Simulation summary

CaMn2As2 (space group P-3m1)
functional: hybrid DFT (HSE06)
computed band gap: 1.0 eV

scandium chromium oxide (ScCrO<sub>3</sub>) (space group Pnma, No. 62)
functional: hybrid DFT (HSE06)
computed band gap: 4.3 eV